Calculated properties

Crystal & Space group & Case & Theory & Remark & Result & measured \\
\hline
MgNiTe$_{4}$ & P2$_{1}$/c, No. 14 & - & GGA-PBE & - & density of states within about 0.4 eV of the Fermi energy 0.509 states/eV per atom & - \\
Rh3PtNi2Al6 & P4mm & -0.75% biaxial strain in the (001) plane & r²SCAN & - & density of states within about 0.4 eV of the Fermi energy 0.361 states/eV per atom; E$_{strained}$ − E$_{unstrained}$ 0.620 meV atom⁻¹; mean in-plane stress (negative in compression) -0.854 GPa & - \\
PdSSe & Pca2$_{1}$, No. 29 & biaxially strained by +1% in the (001) plane & GGA-PBE & doubtful & density of states within about 0.4 eV of the Fermi energy 0.252 states/eV per atom & - \\
NbS$_{8}$W$_{3}$ & Pmm2, No. 25 & - & optB88-vdW & - & density of states within about 0.4 eV of the Fermi energy 0.282 states/eV per atom & - \\
Fe$_{2}$NiO$_{6}$Sr$_{3}$ & P4/mmm, No. 123 & - & GGA-PBE & - & density of states within about 0.4 eV of the Fermi energy 0.547 states/eV per atom; spin polarization around the Fermi energy -57.54 %; maximum local spin moment 3.007 Bohr magnetons & - \\
delta-MoN & P6$_{3}$mc, No. 186 & biaxially strained by +2% in the (0001) plane & PW91 & doubtful: the average over energy may be far from the value at the Fermi level itself, and can even change the other way & density of states within about 0.4 eV of the Fermi energy 0.396 states/eV per atom & - \\
C$_{5}$Ta$_{6}$ & C2/m, No. 12 & - & LDA & - & density of states within about 0.4 eV of the Fermi energy 0.326 states/eV per atom & - \\
Fe & I4/mmm & - & LDA & doubtful & density of states within about 0.4 eV of the Fermi energy 1.559 states/eV per atom; maximum local spin moment 0.001 Bohr magnetons & Fe (γ (fcc)): ordered moment 0.7 μB (for Fe, precipitates in fcc copper, 1.5-4.6 K, neutron diffraction) \\
CrO$_{2}$Pt & C2/m, No. 12 & biaxially strained by -2% in the (010) plane & GGA-PBEsol & doubtful: the average over energy may be far from the value at the Fermi level itself, and can even change the other way & density of states within about 0.4 eV of the Fermi energy 0.159 states/eV per atom & - \\
FeNbS$_{4}$ & P$\bar{6}$m2, No. 187 & AFM stacking of FM (10$\bar{1}$0) layers & PBE+D3(BJ) & - & density of states within about 0.4 eV of the Fermi energy 0.657 states/eV per atom; maximum local spin moment 1.434 Bohr magnetons; energy relative to the ferromagnetically initialized state 47.60 meV per Fe atom & - \\
AuMn & C2/m, No. 12 & biaxially strained by -0.5% in the (100) plane & rSCAN & - & density of states within about 0.4 eV of the Fermi energy 0.490 states/eV per atom; maximum local spin moment 3.977 Bohr magnetons & unstrained AuMn (CsCl type, tetragonally distorted at room temperature, P4/mmm): ordered moment 4.6 μB (for Mn, extrapolated to 0 K) \\
Co & Fmmm & - & LDA (VWN) & not the ground state & density of states within about 0.4 eV of the Fermi energy 2.245 states/eV per atom; maximum local spin moment 1.378 Bohr magnetons & Co (phase not stated): ordered moment 1.71 μB (for Co, spin moment, 3d plus 4s, neutron diffraction) \\